formula  case  method  remark  result
N on O's site near the interface of amorphous Al2O3 on amorphous InGaZnO4  0.6 Å into the amorphous InGaZnO4 from interface 2, at a site bonded to 1 Al + 1 Ga + 1 In  HSE06  one site in one model; the glass itself may hold the carrier; this method missed its lab check  transition level above valence band of amorphous InGaZnO4 (0/-1) 2.26 eV; transition level below conduction band of amorphous InGaZnO4 (0/-1) 0.36 eV; transition level above valence band of amorphous Al2O3 (0/-1) 2.14 eV; transition level below conduction band of amorphous Al2O3 (0/-1) 3.30 eV
near-interfacial Cu_i defect in an a-SiO2/a-InGaZnO4 stack  0.2 Å from interface 2 in a-InGaZnO4, bonded to 4 O for q = +3 and to 2 O for q = +1  r2SCAN  one site in one model; the glass itself may hold the carrier; not converged with the cell's size  transition level above valence band of amorphous InGaZnO4 (+2/+1) 1.27 eV
carbon on the oxygen site with added fluorine near the interface of a-HfO2 on a-InGaZnO4  a-InGaZnO4 side of interface 1, d = 6.1 Å  TASK  one site in one model; a metastable level in HSE06; includes a wider rearrangement of the stack; the same calculation in HSE06 missed its lab check  transition level above valence band of amorphous InGaZnO4 (+4/+3) 0.22 eV